[PBEsol] Ag3In, (10-10)-oriented film, thickness of about 8 Å, with substitution of the outermost In by Au (remark: doubtful): DOS within ~0.2 eV of EF = 0.321 states/eV per atom
[r²SCAN] CuAlSSe (R3m): cell length a = 3.853 Å, c-axis length = 18.82 Å
[PBE0@PBE] anhydrite II (calcium sulfate), (100) surface plane, thickness t = 10.5 Å: calculated Eg = 8.24 eV
[PBE] Li2KAgF4 (I-4, #82): elastic Debye temperature θD = 257.7 K